{"formula": "Mg₄Te₃S", "sg": "Cm", "xc": "HSE", "mean distance from Te to its 4 nearest neighbours [Å]": 2.774, "mean distance from S to its 4 nearest neighbours [Å]": 2.531}
{"formula": "Cd2Hg2SeTe2S", "sg": "Cm", "xc": "r²SCAN", "mean distance from Te to its 4 nearest neighbours [Å]": 2.822, "mean distance from S to its 4 nearest neighbours [Å]": 2.600}
{"formula": "Hg₆Cd₄Se₄Te₅S", "sg": "Pm", "xc": "GGA-PBEsol", "mean distance from Te to its 4 nearest neighbours [Å]": 2.795, "mean distance from S to its 4 nearest neighbours [Å]": 2.580}
{"formula": "GaCd₂CuTe₂S₂", "sg": "C2", "xc": "HSE", "mean distance from Te to its 4 nearest neighbours [Å]": 2.725, "mean distance from S to its 4 nearest neighbours [Å]": 2.457}